DFT results

* FeNb2V3 (R-3m), -3% biaxial strain in the (0001) plane: r2SCAN atomic volume 14.1 A^3/atom